a-InGaZnO4 (cooling rate 270 K/ps), mean spectrum of 8 random O atoms, pristine, quenched model 4, 1 eV broadening, energies calibrated against the measured ZnO peak
functional: LAK with a full core hole on r2SCAN geometries
remark: such values missed their lab check; a learned potential made the glass
onset of the O K-edge absorption (where the cross-section reaches 0.25 Mb): 531.72 eV
centroid of the O K-edge absorption (over 528 to 548 eV): 538.41 eV
peak energy of the O K-edge absorption (1st of 2 peaks): 534.0 eV
peak energy of the O K-edge absorption (2nd of 2 peaks): 538.7 eV

amorphous indium gallium zinc oxide with an atomic ratio of In:Ga:Zn = 3:1:1, O atom (neighbours Ga at 1.86 Å (which has 4 O), In at 2.09 Å (5 O), In at 2.17 Å (6 O), In at 2.60 Å (6 O)), pristine, quenched model 3, 1 eV broadening, energies calibrated against the measured ZnO peak
functional: r2SCAN with a full core hole
remark: such values missed their lab check; a learned potential made the glass
onset of the O K-edge absorption (where the cross-section reaches 0.25 Mb): 531.99 eV
centroid of the O K-edge absorption (over 528 to 548 eV): 538.45 eV
peak energy of the O K-edge absorption (1st of 3 peaks): 534.7 eV
peak energy of the O K-edge absorption (2nd of 3 peaks): 537.9 eV
peak energy of the O K-edge absorption (3rd of 3 peaks): 544.2 eV

amorphous indium gallium zinc oxide with an atomic ratio of In:Ga:Zn = 1:3:6, O atom (of a hydroxyl; neighbours Ga at 1.89 Å (which has 4 O), Zn at 2.06 Å (4 O); H at 0.965 Å; 0.97 Å from the defect) at interstitial H (charge +1; as a hydroxyl; nearest metals Ga at 2.4 Å, Zn at 2.6 Å, Zn at 2.7 Å, Zn at 2.8 Å and Ga at 3.2 Å), smeared by 1 eV, energy axis anchored to the peak position measured for ZnO
functional: LAK with a full core hole on r2SCAN geometries
remark: such values missed their lab check; a learned potential made the glass
onset of the O K-edge absorption (where the cross-section reaches 0.25 Mb): 532.77 eV
centroid of the O K-edge absorption (over 528 to 548 eV): 539.31 eV
peak energy of the O K-edge absorption (1st of 4 peaks): 536.5 eV
peak energy of the O K-edge absorption (2nd of 4 peaks): 538.3 eV
peak energy of the O K-edge absorption (3rd of 4 peaks): 541.9 eV
peak energy of the O K-edge absorption (4th of 4 peaks): 546.2 eV

amorphous indium gallium zinc oxide with an atomic ratio of In:Ga:Zn = 4:1:1, O atom (of a hydroxyl; neighbours In at 2.17 Å (which has 5 O), In at 2.24 Å (6 O), In at 2.33 Å (6 O); H at 0.977 Å; 0.98 Å from the defect) at interstitial H (charge +1; as a hydroxyl; nearest metals In at 2.5 Å, In at 2.6 Å, In at 2.8 Å, Ga at 3.1 Å and In at 3.1 Å), smeared by 1 eV, energy axis anchored to the peak position measured for ZnO
functional: LAK with a full core hole on r2SCAN geometries
remark: such values missed their lab check; a learned potential made the glass
onset of the O K-edge absorption (where the cross-section reaches 0.25 Mb): 533.69 eV
centroid of the O K-edge absorption (over 528 to 548 eV): 538.90 eV
peak energy of the O K-edge absorption (1st of 2 peaks): 536.4 eV
peak energy of the O K-edge absorption (2nd of 2 peaks): 538.9 eV

amorphous indium gallium zinc oxide with an atomic ratio of In:Ga:Zn = 10:1:1, O atom (neighbours In at 2.11 Å (which has 6 O), In at 2.12 Å (4 O), Zn at 2.13 Å (4 O), In at 2.28 Å (3 O); 3.35 Å from the defect) at an O vacancy (charge 0; the missing O was bonded to 3 In; nearest metals In at 1.3 Å, In at 1.9 Å, In at 2.5 Å, In at 3.6 Å and In at 3.6 Å), smeared by 1 eV, energy axis anchored to the peak position measured for ZnO
functional: r2SCAN with half a core hole
remark: such values missed their lab check; a learned potential made the glass; includes a lasting rearrangement of the glass
onset of the O K-edge absorption (where the cross-section reaches 0.25 Mb): 531.30 eV
centroid of the O K-edge absorption (over 528 to 548 eV): 538.13 eV
peak energy of the O K-edge absorption (1st of 3 peaks): 533.4 eV
peak energy of the O K-edge absorption (2nd of 3 peaks): 538.1 eV
peak energy of the O K-edge absorption (3rd of 3 peaks): 547.0 eV

amorphous indium gallium zinc oxide with an atomic ratio of In:Ga:Zn = 1:1:2, O atom (neighbours Ga at 1.83 Å (which has 4 O), Zn at 2.16 Å (5 O), Zn at 2.18 Å (5 O), In at 2.19 Å (5 O); 3.35 Å from the defect) at an O vacancy (charge +2; the missing O was bonded to 2 In and 2 Zn; nearest metals Zn at 1.7 Å, In at 2.6 Å, Ga at 3.0 Å, Zn at 3.1 Å and Zn at 3.2 Å), smeared by 1 eV, energy axis anchored to the peak position measured for ZnO
functional: r2SCAN with half a core hole
remark: such values missed their lab check; a learned potential made the glass; includes a lasting rearrangement of the glass
onset of the O K-edge absorption (where the cross-section reaches 0.25 Mb): 531.58 eV
centroid of the O K-edge absorption (over 528 to 548 eV): 538.51 eV
peak energy of the O K-edge absorption (1st of 4 peaks): 534.5 eV
peak energy of the O K-edge absorption (2nd of 4 peaks): 537.1 eV
peak energy of the O K-edge absorption (3rd of 4 peaks): 542.3 eV
peak energy of the O K-edge absorption (4th of 4 peaks): 544.7 eV

amorphous indium gallium zinc oxide with an atomic ratio of In:Ga:Zn = 1:2:1, O atom (neighbours Ga at 1.81 Å (which has 4 O), Ga at 1.92 Å (5 O), In at 2.19 Å (6 O); 1.67 Å from the defect) at an O vacancy (charge +2; the missing O was bonded to 3 Ga; nearest metals Ga at 2.0 Å, Ga at 2.1 Å, Ga at 2.2 Å, Zn at 2.7 Å and Zn at 3.1 Å), smeared by 1 eV, energy axis anchored to the peak position measured for ZnO
functional: r2SCAN with half a core hole
remark: such values missed their lab check; a learned potential made the glass
onset of the O K-edge absorption (where the cross-section reaches 0.25 Mb): 532.43 eV
centroid of the O K-edge absorption (over 528 to 548 eV): 538.90 eV
peak energy of the O K-edge absorption (1st of 4 peaks): 534.5 eV
peak energy of the O K-edge absorption (2nd of 4 peaks): 540.1 eV
peak energy of the O K-edge absorption (3rd of 4 peaks): 542.8 eV
peak energy of the O K-edge absorption (4th of 4 peaks): 547.3 eV

amorphous indium gallium zinc oxide with an atomic ratio of In:Ga:Zn = 4:2:3, O atom (of those within 4 Å) whose 1s level changes most at an O vacancy (charge 0)
functional: r2SCAN with half a core hole
remark: such values missed their lab check; a learned potential made the glass; some sites may ionize in a larger cell; some sites include a lasting rearrangement of the glass
onset of the O K-edge absorption (where the cross-section reaches 0.25 Mb, with 1 eV broadening, calibrated to ZnO's measured peak, mean over 15 sites): 531.18 eV
onset of the O K-edge absorption (where the cross-section reaches 0.25 Mb, with 1 eV broadening, calibrated to ZnO's measured peak, lowest of 15 sites): 530.58 eV
onset of the O K-edge absorption (where the cross-section reaches 0.25 Mb, with 1 eV broadening, calibrated to ZnO's measured peak, highest of 15 sites): 531.92 eV
scatter (1σ) of the onset of the O K-edge absorption (over 15 sites): 0.42 eV
centroid of the O K-edge absorption (over 528 to 548 eV, with 1 eV broadening, calibrated to ZnO's measured peak, mean over 15 sites): 538.55 eV
centroid of the O K-edge absorption (over 528 to 548 eV, with 1 eV broadening, calibrated to ZnO's measured peak, lowest of 15 sites): 538.02 eV

amorphous indium gallium zinc oxide with an atomic ratio of In:Ga:Zn = 1:1:4, O atom (neighbours Ga at 1.82 Å (which has 4 O), Zn at 1.88 Å (4 O), In at 2.21 Å (6 O)), pristine, quenched model 2, 1 eV broadening, energies calibrated against the measured ZnO peak
functional: LAK with a full core hole on r2SCAN geometries
remark: such values missed their lab check; a learned potential made the glass
onset of the O K-edge absorption (where the cross-section reaches 0.25 Mb): 532.24 eV
centroid of the O K-edge absorption (over 528 to 548 eV): 538.27 eV
peak energy of the O K-edge absorption (1st of 2 peaks): 534.5 eV
peak energy of the O K-edge absorption (2nd of 2 peaks): 544.1 eV

amorphous In-Zn-O with In:Zn = 1:1, random O atom, non-defective
functional: LAK with a full core hole on r2SCAN geometries
remark: such values missed their lab check; a learned potential made the glass
onset of the O K-edge absorption (where the cross-section reaches 0.25 Mb, with 1 eV broadening, calibrated to ZnO's measured peak, mean over the 4 sites where it's bonded to 4 In): 531.32 eV
onset of the O K-edge absorption (where the cross-section reaches 0.25 Mb, with 1 eV broadening, calibrated to ZnO's measured peak, mean over the 4 sites where it's bonded to 1 In and 3 Zn): 531.96 eV
centroid of the O K-edge absorption (over 528 to 548 eV, with 1 eV broadening, calibrated to ZnO's measured peak, mean over 32 sites): 538.26 eV
centroid of the O K-edge absorption (over 528 to 548 eV, with 1 eV broadening, calibrated to ZnO's measured peak, lowest of 32 sites): 537.48 eV
centroid of the O K-edge absorption (over 528 to 548 eV, with 1 eV broadening, calibrated to ZnO's measured peak, highest of 32 sites): 538.65 eV
scatter (1σ) of the centroid of the O K-edge absorption (over 32 sites): 0.27 eV

amorphous indium gallium zinc oxide with an atomic ratio of In:Ga:Zn = 1:3:2, O atom (neighbours Zn at 1.96 Å (which has 5 O), Zn at 2.05 Å (5 O), Zn at 2.05 Å (5 O), In at 2.11 Å (6 O)), pristine, quenched model 3, 1 eV broadening, energies calibrated against the measured ZnO peak
functional: LAK with a full core hole on r2SCAN geometries
remark: such values missed their lab check; a learned potential made the glass
onset of the O K-edge absorption (where the cross-section reaches 0.25 Mb): 531.87 eV
centroid of the O K-edge absorption (over 528 to 548 eV): 538.62 eV
peak energy of the O K-edge absorption (1st of 3 peaks): 533.9 eV
peak energy of the O K-edge absorption (2nd of 3 peaks): 537.8 eV
peak energy of the O K-edge absorption (3rd of 3 peaks): 540.4 eV

amorphous In-Ga oxide (In:Ga = 3:1), O atom (neighbours In at 2.09 Å (which has 5 O), In at 2.15 Å (6 O), Ga at 2.16 Å (5 O), In at 2.38 Å (6 O)), defect-free, quenched sample 4, 1 eV broadening, energy scale calibrated to ZnO's measured peak
functional: LAK with a full core hole on r2SCAN geometries
remark: such values missed their lab check; a learned potential made the glass
onset of the O K-edge absorption (where the cross-section reaches 0.25 Mb): 531.40 eV
centroid of the O K-edge absorption (over 528 to 548 eV): 538.19 eV
peak energy of the O K-edge absorption (1st of 2 peaks): 533.1 eV
peak energy of the O K-edge absorption (2nd of 2 peaks): 537.0 eV

amorphous indium gallium zinc oxide with an atomic ratio of In:Ga:Zn = 5:1:6, O atom (neighbours Zn at 2.01 Å (which has 4 O), Zn at 2.04 Å (4 O), In at 2.09 Å (5 O), In at 2.12 Å (6 O)), pristine, quenched model 4, 1 eV broadening, energies calibrated against the measured ZnO peak
functional: LAK with a full core hole on r2SCAN geometries
remark: such values missed their lab check; a learned potential made the glass
onset of the O K-edge absorption (where the cross-section reaches 0.25 Mb): 531.75 eV
centroid of the O K-edge absorption (over 528 to 548 eV): 538.78 eV
peak energy of the O K-edge absorption (1st of 3 peaks): 534.1 eV
peak energy of the O K-edge absorption (2nd of 3 peaks): 539.6 eV
peak energy of the O K-edge absorption (3rd of 3 peaks): 545.6 eV

amorphous indium gallium zinc oxide with an atomic ratio of In:Ga:Zn = 3:1:2, O atom (of a hydroxyl; neighbours Zn at 2.01 Å (which has 5 O), Zn at 2.04 Å (4 O), Zn at 2.08 Å (5 O); H at 1.007 Å; 1.01 Å from the defect) at interstitial H (charge +1; as a hydroxyl; nearest metals Zn at 2.3 Å, Zn at 2.3 Å, Zn at 2.5 Å, In at 2.6 Å and In at 2.7 Å), smeared by 1 eV, energy axis anchored to the peak position measured for ZnO
functional: LAK with a full core hole on r2SCAN geometries
remark: such values missed their lab check; a learned potential made the glass
onset of the O K-edge absorption (where the cross-section reaches 0.25 Mb): 533.93 eV
centroid of the O K-edge absorption (over 528 to 548 eV): 539.72 eV
peak energy of the O K-edge absorption (the only peak): 539.5 eV

amorphous indium gallium zinc oxide with an atomic ratio of In:Ga:Zn = 2:1:1, O atom (neighbours Ga at 1.87 Å (which has 5 O), Ga at 1.89 Å (4 O), In at 2.12 Å (5 O)), pristine, quenched model 2, 1 eV broadening, energies calibrated against the measured ZnO peak
functional: LAK with a full core hole on r2SCAN geometries
remark: such values missed their lab check; a learned potential made the glass
onset of the O K-edge absorption (where the cross-section reaches 0.25 Mb): 532.64 eV
centroid of the O K-edge absorption (over 528 to 548 eV): 538.47 eV
peak energy of the O K-edge absorption (the only peak): 534.9 eV

amorphous indium gallium zinc oxide with an atomic ratio of In:Ga:Zn = 5:1:3, O atom (neighbours In at 2.07 Å (which has 5 O), In at 2.12 Å (6 O), In at 2.23 Å (5 O), In at 2.28 Å (5 O); 2.43 Å from the defect) at an O vacancy (charge +2; the missing O was bonded to 3 In; nearest metals In at 2.1 Å, In at 2.4 Å, In at 2.5 Å, Ga at 3.1 Å and Zn at 3.5 Å), smeared by 1 eV, energy axis anchored to the peak position measured for ZnO
functional: r2SCAN with half a core hole
remark: such values missed their lab check; a learned potential made the glass
onset of the O K-edge absorption (where the cross-section reaches 0.25 Mb): 531.32 eV
centroid of the O K-edge absorption (over 528 to 548 eV): 538.78 eV
peak energy of the O K-edge absorption (1st of 5 peaks): 533.4 eV
peak energy of the O K-edge absorption (2nd of 5 peaks): 535.2 eV
peak energy of the O K-edge absorption (3rd of 5 peaks): 537.4 eV
peak energy of the O K-edge absorption (4th of 5 peaks): 540.4 eV

amorphous form of In2O3, O atom (neighbours In at 2.08 Å (which has 5 O), In at 2.28 Å (6 O), In at 2.32 Å (6 O), In at 2.52 Å (6 O)), pristine, quenched model 2, 1 eV broadening, energies calibrated against the measured ZnO peak
functional: LAK with a full core hole on r2SCAN geometries
remark: such values missed their lab check; a learned potential made the glass
onset of the O K-edge absorption (where the cross-section reaches 0.25 Mb): 530.77 eV
centroid of the O K-edge absorption (over 528 to 548 eV): 537.70 eV
peak energy of the O K-edge absorption (the only peak): 534.7 eV